Simulation summary

Q: What does RPBE give for Co substituting for Ru at the Σ5 (310)[001] symmetric tilt grain boundary in CsCl-type RuAl (one solute atom per 0.84 nm²) (remark: not checked against measurements)?
A: The segregation energy at the most stable site, relative to a substitutional site in bulk RuAl (negative = favorable segregation) is 0.14 eV.